Computed values

Crystal; System; Functional; Remark; Highest Γ-point phonon frequency [cm-1]
ordered GeS0.5Se0.5; atomically thin sheet; PET-MAD-S 1.6 (machine-learned potential); "doubtful: it relaxed to a cell whose proportions differ from the given one's by over 8%; without LO-TO splitting"; 334